Calculated properties

r2SCAN gives BaGe5 (Imma) a free-carrier plasma frequency of 4.84 eV, a Fermi velocity vF (rms) of 9.63 ×10⁵ m/s, a product of resistivity and mean free path of 21.8 ×10⁻¹⁶ Ω m², a minimum plasma frequency of 1.81 eV, a largest intraband plasma frequency of 7.73 eV and a product of bulk resistivity and mean free path (ρ0λ) along the optimal axis of 9.03 ×10⁻¹⁶ Ω m².
r2SCAN shifted to the HSE06 gap predicts that K3Mo2O7Br (#194) has a photon energy at which the direct absorption coefficient reaches 1 μm⁻¹ of 4.47 eV, a calculated absorption onset energy minus bandgap of 0.14 eV, a photon energy at which the direct absorption coefficient reaches 10 μm⁻¹ of 5.37 eV, a linear absorption coefficient (direct transitions, 589 nm) of 0.00 per μm and an ideal solar cell efficiency for a 0.5 μm thick absorber with direct absorption only of 0.0 %.
r2SCAN+rVV10 gives Sr2Sn(Se4)(OH)6·6H2O (#2) an average Bader volume of Sr of 16.5 Å3, an average Bader volume of Sn of 9.9 Å3, an average Bader volume of O of 16.4 Å3, an average Bader volume of H of 2.3 Å3 and an average Bader volume of Se of 31.7 Å3.
r2SCAN gives TiPN3 (#38) an electron effective mass m* of 0.92 m0.
r2SCAN+rVV10 predicts that NaSnSbBr6 (P42nm) has a principal EFG component Vzz at the Sb site of 1.44 ×10²¹ V/m², an antimony electric field gradient (EFG) asymmetry parameter of 0.69, a magnitude of the Sb quadrupole coupling constant of 18.9 MHz and a highest NQR transition frequency for Sb of 5.25 MHz.
r2SCAN gives ScNb3In2C2 (#156) an average volume per atom of 16.3 Å³ per atom.
r2SCAN+rVV10 gives CsCuPuS3 (Cmcm) a saturation magnetic polarisation Js of 0.30 T.
r2SCAN predicts that Rh2SnP (#14) has a real permittivity ε′ at 633 nm of 10 and an imaginary part of the dielectric function at 633 nm of 23.
r2SCAN predicts that CoPd9Pt2 (P4/mmm) has a closest Co–Pd contact distance of 2.71 Å, a nearest-neighbour spacing d(Pd–Pd) of 2.71 Å and a closest Pd–Pt contact distance of 2.75 Å.
r2SCAN+rVV10 predicts that C13H14F3NO3 (#4) has an occupation n_2p per C atom of 2.6, an occupied C 2p band centre relative to the VBM of -4.75 eV, an occupation n_1s per H atom of 0.7, an occupied H 1s band centre relative to the VBM of -5.32 eV, an occupation n_2p per O atom of 4.6 and an occupied O 2p band centre relative to the VBM of -4.47 eV.
r2SCAN gives Ca2VIr3 (#194) a bulk modulus of 159 GPa.
r2SCAN gives PrCo4B (#191) a 400–700 nm absorption cross section per volume of a sphere in water in the small-particle limit of 14 μm²/μm³ and a 700–1350 nm absorption cross section per volume of a sphere in water in the small-particle limit of 4.4 μm²/μm³.